At the r2SCAN level, Y4CoN5 [No. 71] shows a ρ of 6.01 g/cm3, a signed distance to the hull of all other phases (positive above) of 28 meV/atom, an E_coh of 6.06 eV/atom and a total density of states (TDOS) at E_F of 0.02 per eV per atom. At the PBE0 level, Sr2Br3F13 [P-1] shows a net magnetization of 0.00 μB/atom. According to HSE06, Tl2ZnTe2 [Ibam] has a computed smallest direct band-gap energy E_g,dir of 1.40 eV. At the r2SCAN+U level, VWO4 [No. 14] shows a volume of 10.9 Å^3/atom. According to r2SCAN, Si7C [No. 215] has a modulus of rigidity of 81 GPa and a Young's modulus (Y) of 197 GPa. At the r2SCAN, from the elastic constants level, β-potassium silanide shows a compressional wave speed in the polycrystal of 4.21 km/s, a transverse elastic wave velocity v_t of the polycrystalline material of 2.51 km/s and an elastic Debye temperature of 326 K. At the HSE06 level, CoGeTe [No. 61] shows a computed smallest direct band-gap energy E_g,dir of 0.87 eV. As measured, CoGeTe (Pbca) has a band gap of 0.6 eV (orthorhombic, approximate). According to r2SCAN, HoTaO3 [Ima2] has a ρ of 10.51 g/cm3 and a signed distance to the hull of all other phases (positive above) of 39 meV/atom. According to r2SCAN, Reuss's bound at 300 K, Na6MgCl8 [Fm-3m] has a r2SCAN Reuss-averaged bulk modulus at 300 K of 20.8 GPa. At the r2SCAN level, Pd4CuH2 [No. 87] shows a modulus of rigidity of 33 GPa and a Young's modulus (Y) of 93 GPa. According to r2SCAN, Mo2AlGe3 [No. 5] (remark: the magnetic order is undecided) has a net magnetization of 0.05 μB/atom. At the r2SCAN level, Li3Bi3Te2O12 [No. 230] shows a ΔE_f of -1.53 eV/atom. At the r2SCAN+U level, FePt12O16 [No. 202] (remark: the magnetic order is undecided) shows a net magnetization of 0.17 μB/atom. According to r2SCAN, a Na5Sb(111) slab [No. 59] has a work function φ of 2.35 eV. At the PBEsol level, Ta4ReSi2As [No. 140] shows a volume of 15.3 Å^3/atom. According to r2SCAN, BaCaSi4 [No. 119] (spin-orbit: if heavy) has a logarithmic average phonon frequency ω_log in r2SCAN, including any spin-orbit correction of 19.8 meV, a clean-limit London penetration depth (r2SCAN, with any spin-orbit correction) of 68 nm, a clean-limit coherence length (r2SCAN, with any SOC correction) of 876 nm and an electron–phonon coupling constant times mean square phonon energy (r2SCAN, including any spin–orbit correction) of 265 meV². According to r2SCAN, MgZn2As2 [No. 164] has a bulk modulus B of 70 GPa. At the r2SCANh level, Zn2Ti3O8 [No. 155] shows a high-frequency relative permittivity of 4.81, a frequency of the lowest-lying optic mode at the zone centre of 40 cm⁻¹ and a highest phonon frequency at Γ with the non-analytical term correction of 787 cm⁻¹. According to r2SCAN, GaAl2P3 [No. 9] has a net magnetization of 0.00 μB/atom. At the r2SCAN level, Mn3Ni2Cu [P-3m1] shows an energy gain of the FM state over the most stable alternative spin configuration of 17 meV per magnetic atom. According to r2SCAN+rVV10, Cd3Zn5Br16 [No. 5] has a ρ of 4.46 g/cm3, a signed distance to the hull of all other phases (positive above) of 38 meV/atom and an E_coh of 2.49 eV/atom. At the optB86b-vdW level, technetium tetrafluoride (TcF4) [No. 139] shows a ρ of 4.66 g/cm3 and a signed distance to the hull of all other phases (positive above) of 65 meV/atom. At the r2SCAN+U level, CrZrSbO6 [No. 163] shows a net magnetization of 0.00 μB/atom. According to r2SCANh, Li2Sr4(O2)5 [No. 12] has a computed smallest direct band-gap energy E_g,dir of 4.58 eV, a computed energy gap including spin-orbit interaction of 4.58 eV, a ρ of 4.30 g/cm3 and a signed distance to the hull of all other phases (positive above) of 36 meV/atom. According to r2SCAN, Fe3Rh [Fm-3m] has a ρ of 8.93 g/cm3, a signed distance to the hull of all other phases (positive above) of 24 meV/atom, an E_coh of 4.99 eV/atom and a total density of states (TDOS) at E_F of 0.28 per eV per atom. At the r2SCAN level, BaScSb2 [No. 14] shows a spin polarization of the current (negative for minority spin) of 0.00 %, a lowest intraband plasma frequency over all polarization directions of 0.49 eV, a highest plasma energy ħω_p calculated with r2SCAN of 3.22 eV, a ρ_0λ of 72.6 10⁻¹⁶ Ω m², a resistivity × electron MFP, best axis of 32.6 10⁻¹⁶ Ω m² and a ρ_0λ along the worst transport axis of 551.3 10⁻¹⁶ Ω m². At the HSE06 level, NaAlSi7P2 [P21/m] shows a volume of 20.3 Å^3/atom. According to Boltzmann equation in the hybrid HSE06, chromium(II) fluoride (CrF2) [No. 61] (remark: without scattering by spins) has a κ_L,max/κ_L,min (HSE06, 300 K) of 5.9, a lowest principal lattice thermal conductivity κ_lat at T = 300 K with the HSE06 hybrid functional of 1.49 W/mK and an average lattice thermal conductivity at 300 K from the Boltzmann transport equation (HSE06) of 5.52 W/mK. According to HSE06, Tl2NiAs4Se8 [P-1] has a computed energy band gap of 1.45 eV. According to HSE06, BaS8 [No. 5] has a computed energy band gap of 2.44 eV. According to r2SCAN, a Nb7Bi(211) slab [No. 229] has a work function φ of 4.02 eV. According to r2SCAN, the (001) surface plane of calcium metavanadate (CaV2O6) [No. 139] has an E_surf of 0.04 J/m².